Calculated properties

- BiIn₂Pd₅ in I4/mmm: DFT-r2SCAN average partial charge on palladium by Bader partitioning -0.38 e, average partial charge on indium by Bader partitioning 0.70 e, average partial charge on bismuth by Bader partitioning 0.50 e
- AlGaLa in C2/m: DFT-r2SCAN average partial charge on lanthanum by Bader partitioning 1.26 e, average partial charge on gallium by Bader partitioning -1.57 e, average partial charge on aluminum by Bader partitioning 0.31 e
- Sn₂SbSe in P4mm: r²SCAN+rVV10 average partial charge on tin by Bader partitioning 0.63 e, average partial charge on antimony by Bader partitioning -0.39 e, average partial charge on selenium by Bader partitioning -0.88 e
- Al₃ZnTi₆ in P2₁/m: DFT-r2SCAN average partial charge on titanium by Bader partitioning 0.61 e, average partial charge on zinc by Bader partitioning -0.94 e, average partial charge on aluminum by Bader partitioning -0.92 e